1. Ga_Si substitutional defect near the Si3N4/Al0.25Ga0.75N interface, polar-face model, 5.0 Å into the amorphous Si3N4 from interface 2, the N face, (000-1), of Al0.25Ga0.75N against Si3N4, at a site bonded to 4 N: HSE06 hybrid DFT (remark: one site in one model; shallow levels aren't counted) stable charge with the Fermi level at the VBM of Al0.25Ga0.75N 0.00 e, stable charge with the Fermi level at the CBM of Al0.25Ga0.75N -1 e
2. an O vacancy near the interface of SiO2 on the polar faces of Al0.25Ga0.75N, 1.0 Å into the amorphous SiO2 from interface 1, the metal face, (0001), of Al0.25Ga0.75N against SiO2, at a site bonded to 1 Al + 1 Si: r2SCAN meta-GGA (remark: one site in one model; shallow levels aren't counted; includes a wider rearrangement of the stack) stable charge with the Fermi level at the VBM of Al0.25Ga0.75N 2 e, stable charge with the Fermi level at the CBM of Al0.25Ga0.75N 0.00 e
3. near-interface O_i at the Al0.25Ga0.75N(0001)/Al2O3 interface, 4.8 Å into the Al0.25Ga0.75N from interface 1, the Ga face, (0001), of Al0.25Ga0.75N against Al2O3, bonded to 2 Al + 2 Ga at charge +2, bonded to 3 Al at charge -2: HISS (remark: one site in one model; shallow levels aren't counted; includes a wider rearrangement of the stack; the defect moves or rebonds away from this site) stable charge with the Fermi level at the VBM of Al0.25Ga0.75N 2 e, stable charge with the Fermi level at the CBM of Al0.25Ga0.75N -2 e